Computed values

[ωB97M-V/SMD//B3LYP-D4] second transition state in the aqueous cleavage of the Zr-O bond of ZrF₃-OSi(OH)₃ (a cluster model of Zr silicate) by HCl, 3 further explicit waters, etchant at 1 mol/L, its parts already together, a path on which the metal first binds the new group; at this point: H transfer: Wiberg index of the scissile Zr–O bond to the leaving group = 0.44, IAO partial charge of the central Zr = 1.79 e, IAO charge on the leaving O = -0.94 e